DFT results

DFT (r2SCAN) predicts that LaRuPd2Al4 (space group R-3m) has a (ρλ)_max (worst transport axis) of 41.7 ×10⁻¹⁶ Ω m².
DFT (r2SCAN) predicts that Zr4RhZn (space group P4/mmm) has a (ρλ)_max (worst transport axis) of 23.4 ×10⁻¹⁶ Ω m².
DFT (r2SCAN) gives Ba3Ga2Sn4 (space group C2/m) a (ρλ)_max (worst transport axis) of 35.5 ×10⁻¹⁶ Ω m².
DFT (r2SCAN) predicts that RhPt4In (space group C2/m) has a (ρλ)_max (worst transport axis) of 12.8 ×10⁻¹⁶ Ω m².
r²SCAN+rVV10 gives Ag2ZnAlSe4 (space group I-4) a (ρλ)_max (worst transport axis) of 36.6 ×10⁻¹⁶ Ω m².
DFT (r2SCAN) gives Y3Ag2In9 (space group Immm) a (ρλ)_max (worst transport axis) of 33.3 ×10⁻¹⁶ Ω m².
r²SCAN+rVV10 gives CaYTeSe (space group R3m) a (ρλ)_max (worst transport axis) of 30.9 ×10⁻¹⁶ Ω m².
DFT (r2SCAN) predicts that Ti3Ni7As4 (space group C2/m) has a (ρλ)_max (worst transport axis) of 29.1 ×10⁻¹⁶ Ω m².
DFT (r2SCAN) predicts that Au8GaSi2 (space group C2/m) has a (ρλ)_max (worst transport axis) of 24.1 ×10⁻¹⁶ Ω m².
DFT (r2SCAN) predicts that ScZr4Ni5Sn5 (space group R3m) has a (ρλ)_max (worst transport axis) of 129 ×10⁻¹⁶ Ω m².
DFT (r2SCAN) predicts that Sr2Au8Bi (space group C2/m) has a (ρλ)_max (worst transport axis) of 28.5 ×10⁻¹⁶ Ω m².
DFT (r2SCAN) predicts that Ba2Pt3ZnGa4 (space group P-4m2) has a (ρλ)_max (worst transport axis) of 35.9 ×10⁻¹⁶ Ω m².